Calculated properties

We ran r2SCAN meta-GGA on N26 Sc21 Zr6 in R3̄m and found that its volume is 11.8 A^3/atom.

When Pt1 Rb2 Se2 in Immm is calculated with r2SCAN+rVV10, the magnetic moment per atom is 0.00 μB per atom.

When Ga11 Mg1 Nb3 O24 in Cm is calculated with HSE06 hybrid DFT, the computed bandgap energy is 2.06 eV.

When ZnBeS2 in P-4m2 (temperature: 300, grain: 20) is calculated with Boltzmann equation in r2SCAN, the lattice thermal conductivity (κxx + κyy + κzz)/3 at room temperature (r2SCAN, BTE) is 22.25 W/m-K, the worst-direction phonon thermal conductivity kph at room temperature (Boltzmann transport, r2SCAN) is 16.55 W/m-K, the ratio of maximum to minimum directional lattice thermal conductivity at room temperature from the Boltzmann transport equation with the r2SCAN functional is 1.52, the r2SCAN BTE mode-averaged phonon linewidth normalized by frequency at room temperature is 0.86 %, the fractional contribution of intermode tunnelling to κph at room temperature from the phonon Boltzmann equation in r2SCAN is 0.53 % and the r2SCAN orientationally averaged lattice thermal conductivity κ_lat for 20 nm grains at room temperature is 4.6 W/m-K.

When O16 Po7 Pt1 in C2 is calculated with DFT (PBEsol), the crystal density is 9.78 g/cm3 and the energy relative to competing phases is 25 meV atom⁻¹.

When a (010)-oriented surface of Cu1 K1 Mg1 S4 Si1 in Pc is calculated with r2SCAN meta-GGA, the IP is 5.12 eV.

We ran r2SCAN meta-GGA on Mg1 N1 Sc3 in Pm3̄m and found that its crystal density is 3.11 g/cm3, its energy relative to competing phases is -1 meV atom⁻¹ and its DOS at the Fermi level is 0.77 per eV per atom.

We ran r2SCAN meta-GGA on Fe1 Pa1 Sb1 in F4̄3m and found that its bulk modulus B0 is 103 GPa.

When Al1 O4 V1 in C2/m is calculated with r2SCANh, the low-frequency dielectric constant is 18.4.

When a (001)-oriented surface of Be1 P2 Sn1 in I4̄2d is calculated with r2SCAN meta-GGA, the surface formation energy is 1.05 J/m².

When Au1 Be5 Cu9 S20 Si5 in I4̄ (temperature: 300) is calculated with r2SCAN meta-GGA, the four-phonon scattering fraction for heat-carrying modes at room temperature from the Boltzmann transport equation with r2SCAN is 11.2 % and the phonon mean free path at 50% cumulative lattice thermal conductivity at room temperature (BTE, r2SCAN) is 16.0 nm.

We ran r2SCAN meta-GGA on VMoMn2Si2 in P-62m and found that its formation energy per atom is -0.42 eV per atom.

When LaAlN2 in P212121 is calculated with r2SCAN meta-GGA, the volume is 13.9 A^3/atom.

We ran r2SCAN meta-GGA on Sc1 Te3 Zr1 in R3m and found that its shear modulus G is 13 GPa and its E-modulus is 33 GPa.

We ran an optimally tuned hybrid (PBE-based) on bixbyite In₂O₃ in Ia3̄ and found that its SR exact-exchange weight from optimal tuning is 22.1 % and its WF spread Ω for the orbital used to tune the hybrid is 1.40 Å².

We ran r2SCAN meta-GGA on Ga1 In1 Se2 in R3m and found that its formation energy per atom is -0.66 eV per atom.

When Br1 C9 Li2 in P3̄m1 is calculated with r2SCAN meta-GGA, the formation energy per atom is -0.30 eV per atom.

When As2 Ge1 Sn2 in R3̄m is calculated with optB86b-vdW, the magnetic moment per atom is 0.00 μB per atom.

We ran r2SCAN meta-GGA on Be1 O3 Si1 in Cc (temperature: 300) and found that its largest principal value of the r2SCAN BTE lattice thermal conductivity tensor at room temperature is 33.89 W/m-K, its lattice contribution to the thermal conductivity at room temperature (directional average, single isotope per element, r2SCAN + BTE) is 27.91 W/m-K, its four-phonon scattering fraction for heat-carrying modes at room temperature from the Boltzmann transport equation with r2SCAN is 7.5 %, its phonon mean free path at 50% cumulative lattice thermal conductivity at room temperature (BTE, r2SCAN) is 73.9 nm, its lattice contribution to the thermal conductivity along a at room temperature (Boltzmann transport, r2SCAN functional) is 28.56 W/m-K and its κph(300 K) parallel to b from the Peierls–Boltzmann equation at the r²SCAN level is 24.07 W/m-K.

When La3BiO7 in Cmcm is calculated with strained cells' stresses (r2SCAN), the longitudinal modulus used as AMSET input is 222 GPa.

We ran Boltzmann equation in the hybrid HSE06 on B2 O4 V1 in C2/c (temperature: 300, grain: 20) and found that its average phonon linewidth-to-frequency ratio at room temperature from the Boltzmann transport equation with HSE06 is 0.46 % and its relative weight of the Wigner coherence term in κ_lat at room temperature (BTE with the HSE06 hybrid functional) is 0.82 %.

When Cu1 La1 O3 in Pnma (temperature: 300) is calculated with Boltzmann equation in PET-MAD, on a structure that the potential relaxed and DFT didn't, the relative weight of the Wigner coherence term in κ_lat at room temperature (BTE with an ML interatomic potential) is 4.45 %, the 4-phonon scattering normalised by total scattering for heat-transporting modes at room temperature (phonon Boltzmann equation, MLFF) is 4.0 %, the thermal-conductivity-weighted median phonon mean free path at room temperature from the BTE with a machine-learning interatomic potential is 36.2 nm, the a-axis lattice thermal conductivity at room temperature (BTE, machine-learned potential) is 4.28 W/m-K, the MLIP-based phonon thermal conductivity in the b direction at room temperature from Boltzmann transport theory is 10.90 W/m-K and the c-axis lattice thermal conductivity at room temperature from the Boltzmann transport equation with a machine-learned potential is 5.58 W/m-K.

When TaMo2 in I4/mmm (spin-orbit: if heavy) is calculated with the Boltzmann equation for a metal (on r2SCAN's electron-phonon coupling, with PBEsol's spin-orbit correction), the intrinsic (phonon-limited) resistivity ρe-ph at room temperature (r²SCAN plus SOC correction, if any) is 4.42 μΩ cm, the ρph(300 K) along the best-conducting direction (r2SCAN, SOC-corrected where applicable) is 4.04 μΩ cm, the r2SCAN electrical resistivity anisotropy ratio (max/min, including any SOC correction) is 1.34, the electron mean free path at room temperature is 22.8 nm, the electron Drude lifetime τD at room temperature from r2SCAN, with spin–orbit correction if any is 24.3 fs and the ρ(300 K) for 8 nm × 8 nm wire (r2SCAN, SOC-corrected where applicable) is 16.6 μΩ cm.

When Ca1 O10 V4 in Pmm2 is calculated with r2SCAN+U, the magnetic moment per atom is 0.00 μB per atom.

We ran r2SCAN meta-GGA on C5 Nb2 Ta4 in R3̄m and found that its formation energy per atom is -0.68 eV per atom.

When ScGaTi4Nb2O16 in P2 is calculated with HSE06 hybrid DFT, the computed bandgap energy is 4.00 eV.

When the (116) surface of Ba4ZnGaN4 in I41/amd is calculated with r2SCAN+rVV10, the surface formation energy is 0.53 J/m².

When Sc4CO3 in R-3m is calculated with r2SCAN meta-GGA, the shear modulus G is 121 GPa and the E-modulus is 296 GPa.

When the (100) surface of NaZrSe2 in I41/amd is calculated with r2SCAN meta-GGA, the surface formation energy is 0.29 J/m².

We ran r2SCAN meta-GGA on Ir1 Pt1 Ra6 in R3 and found that its ω_log (r2SCAN) is 4.7 meV and its twice the first moment of the Eliashberg function α²F(ω) is 6 meV².

We ran r2SCAN meta-GGA on Nb3 S10 W2 in P3̄m1 and found that its crystal density is 5.39 g/cm3, its energy relative to competing phases is 56 meV atom⁻¹, its cohesive energy of the solid is 5.35 eV per atom and its DOS at the Fermi level is 0.32 per eV per atom.

When a (101̄1)-oriented surface of Mo1 O9 Te3 in P31c is calculated with DFT (PBEsol), the surface formation energy is 0.44 J/m².